With PET-MAD-S 1.6 (machine-learned potential), we obtain for half-Heusler zirconium nickel tin [F-43m, cubic] (+2% biaxial strain in the (001) plane, other dimensions held) a total energy per atom referenced to zero strain of 13.10 meV atom⁻¹ and a direction-averaged in-plane stress σ_ip (positive for tension) of 5.318 GPa.

With GGA-PBE, we obtain for Mg2PdAg [P4/mmm] (+2.4% biaxial strain in the (110) plane) a strain along the (110) plane normal of -2.010 %.

Calculations on bismuth telluride bromide (BiTeBr) [P63mc, hexagonal] with r2SCAN+D3(BJ) yield a lowest optical-branch frequency at the BZ center (negative for an imaginary mode) of 17.73 cm-1.

Calculations on B1 Ba3 O7 P1 [P63mc, hexagonal] with r²SCAN yield a cell volume per atom of 16.2 Å^3/atom.

Calculations on cubic zinc(II) selenide with WC yield a computed E_g (direct) of 1.192 eV. Experiment gives it a band gap of 2.67 eV (cubic, 300 K).

Calculations on Cs2 F3 Na1 [P-3m1, trigonal] with GGA-PBEsol yield a lowest optical-branch frequency at the BZ center (negative for an imaginary mode) of 44.48 cm-1 and an average electronic part of the relative permittivity of 2.376.

With AM05, we obtain for Ni1 W2 [Fm-3m, cubic] an average DOS within approximately ±0.2 eV of the Fermi level of 1.244 states/eV per atom and an average v_F of 3.862 10⁵ m/s.

Calculations on La4Y2O9 [R3] (+1% biaxial strain in the (0001) plane) with MACE-MPA-0 (machine-learned potential) (remark: without LO-TO splitting) yield a highest Γ-point phonon frequency of 495 cm-1.

With GGA-PBE, we obtain for Al1 In1 Te3 [P63/mmc, hexagonal] (at 2 GPa) a unit-cell parameter a of 4.529 angstrom, a lattice parameter c of 17.39 angstrom, a crystallographic density D_x of 5.640 g/cm³, a mean NN distance of 2.773 angstrom, a shortest Al nearest-neighbour distance of 2.615 angstrom and a longest Al–neighbour distance in the first coordination sphere of 2.798 angstrom.

Calculations on ordered W0.5Mo0.5S0.5Te1.5 [P3m1, trigonal] (-2.4% biaxial strain in the (0001) plane) with LDA yield an electron effective mass of 0.48 m0.

With PET-OMat-S (machine-learned potential), we obtain for Al3 As5 Ga3 Sb1 [P3m1, trigonal] (+2% biaxial strain in the (0001) plane, other dimensions held) a total energy per atom referenced to zero strain of 8.979 meV atom⁻¹ and a direction-averaged in-plane stress σ_ip (positive for tension) of 2.734 GPa.

Calculations on As1 P1 Zn3 [Cmme, orthorhombic] with GGA-PBE yield a cell volume per atom of 19.8 Å^3/atom.